Computed values

Calculations on a Zn atom (bonded to 4 O; to 5 O without the defect; 2.50 Å from the defect) at an O vacancy holding two H (charge 0; as two H on metals; the missing O was bonded to 2 In, 1 Ga and 1 Zn; nearest metals In at 2.0 Å, Ga at 2.3 Å, In at 2.5 Å, Zn at 2.5 Å and Zn at 3.4 Å) in low-density amorphous InGaZnO₄ (4.75 g/cm³) with LAK on r²SCAN geometries (remark: such values missed their lab check; a learned potential made the glass) yield a quadrupole coupling C_Q of ⁶⁷Zn of -44.5 MHz.